{"compound": "surface obtained by adding 12.6 F atoms per nm² to bare Al(100)", "system": "recoil ejection of F from the surface, outermost F atom with 2 F-Al bonds to the surface, recoil along the outward surface normal, 1.27 nm² cell, 0 K", "method": "r2SCAN molecular dynamics", "remark": "not checked against measurements", "estimated residual outward kinetic energy of F after escape, for a recoil energy of 11.43 eV [eV]": 2.38}
{"compound": "hydroxylated monoclinic HfO2(001), with 7.6 bridging OH per nm², then modified (added HF: 0.9 per nm²)", "system": "recoil ejection of F from the surface, F bonded to 1 surface Hf atom and 0.08 Å lower than the highest atom, initial velocity along the outward normal, 1.06 nm² supercell, T = 0 K", "method": "r2SCAN molecular dynamics", "remark": "not checked against measurements; the fragment may still share charge with the slab where its flight was stopped", "estimated residual outward kinetic energy of F after escape, for a recoil energy of 8.409 eV [eV]": 0.13}
{"compound": "initially bare W(110), then modified (added F: 21.2 per nm²)", "system": "recoil ejection of F from the surface, kick along the outward normal to the F atom, which has 1 F-W bond to the surface and is outermost, 0.85 nm² cell at 0 K", "method": "r2SCAN molecular dynamics", "remark": "not checked against measurements", "estimated residual outward kinetic energy of F after escape, for a recoil energy of 6.779 eV [eV]": 0.22, "estimated residual outward kinetic energy of F after escape, for a recoil energy of 9.238 eV [eV]": 2.73}